the gas-phase ligand exchange HfCl4 + Al(N(CH3)2)3 → Hf(N(CH3)2)Cl3 + Al(N(CH3)2)2Cl by collision theory for hard spheres 5 Å across (remark: not checked against measurements; no saddle was found, and the real rate may be far lower; the pair may be trapped as a complex) → log10 of an upper bound on the rate constant in cm³ molecule⁻¹ s⁻¹ (100 °C, high-pressure limit) -9.7, log10 of an upper bound on the rate constant in cm³ molecule⁻¹ s⁻¹ (200 °C, high-pressure limit) -9.6, log10 of an upper bound on the rate constant in cm³ molecule⁻¹ s⁻¹ (300 °C, high-pressure limit) -9.6, log10 of an upper bound on the rate constant in cm³ molecule⁻¹ s⁻¹ (400 °C, high-pressure limit) -9.5
the gas-phase reaction Al(CH3CH(CH3)O)(CH3)2 + SiF(OH)(OSiH3)2 → Al(OSiF(OSiH3)2)(CH3)2 + CH3CH(CH3)OH, second reactant: a molecular model of a silanol beside a fluoride; surface modeled: silica by collision theory for hard spheres 5 Å across (remark: not checked against measurements; no saddle was found, and the real rate may be far lower; the pair has a much lower bound form, so the molecule may stay on the site instead; one step's saddle wasn't found in DFT) → log10 of an upper bound on the rate constant in cm³ molecule⁻¹ s⁻¹ (100 °C, high-pressure limit) -9.6, log10 of an upper bound on the rate constant in cm³ molecule⁻¹ s⁻¹ (200 °C, high-pressure limit) -9.5, log10 of an upper bound on the rate constant in cm³ molecule⁻¹ s⁻¹ (300 °C, high-pressure limit) -9.5, log10 of an upper bound on the rate constant in cm³ molecule⁻¹ s⁻¹ (400 °C, high-pressure limit) -9.5